DFT-r2SCAN run on K3Na3MgMn12Ga4As12Te4 (P-3m1) finished: average volume per atom = 24.6 A^3/atom